Computed values

With vdW-DF-cx, we obtain for the (100) surface of Nb3N in Pnma (8.2 Å film) a work function of 3.82 eV.